DFT results

With r2SCAN meta-GGA, we obtain for a Bᵢ⁰ center in Ba₂Pd₆GeAs in #166 (30 atoms/cell) an electronic DOS in a window of about ±0.4 eV centered on the Fermi energy of 0.355 states/eV per atom. Calculations on ScZr₇ in #71 with DFT (PBEsol) yield an electronic DOS in a window of about ±0.4 eV centered on the Fermi energy of 1.063 states/eV per atom.